Task: estimate the LDA+U result for the (101) Fe2MnF8 surface in I-42m, No. 121 (thickness t = 8.7 Å) (remark: not the ground state).
Answer: net magnetic moment μ 1.4 μB/atom

Task: estimate the HSE06 result for Ni3AgCo2Sn2 in Pm.
Answer: net magnetic moment μ 0.5 μB/atom